Calculated properties

| compound | system | theory | onset of strong absorption (10 per μm) [eV] | reflectance at 589 nm [%] | refractive index at 589 nm | extinction coefficient at 589 nm | refractive index at 193 nm | extinction coefficient at 193 nm |
|---|---|---|---|---|---|---|---|---|
| wurtz-stannite CdLi₂GeO₄ | Hg atom occupying a Cd lattice site, site fraction 1/4 | LAK | 3.750 | 9.447 | 1.887 | 0.000 | 1.737 | 0.516 |